Computed values

Formula	System	Functional	Remark	Ir 6s component of the MO hosting the attached electron after geometry relaxation of the anion [%]	Cl 3p component of the MO hosting the attached electron after geometry relaxation of the anion [%]	Ir 5d component of the MO hosting the attached electron after geometry relaxation of the anion [%]	Excess-electron orbital weight outside the occupied free-atom shells (relaxed anion) [%]	r.m.s. radius of the attached electron's orbital in the geometry-optimised anion [Å]
gaseous IrCl	name: iridium monochloride	ωB97M-V//ωB97X-D3(BJ)	a ground state's spin is unsure	52	18	13	14	2.1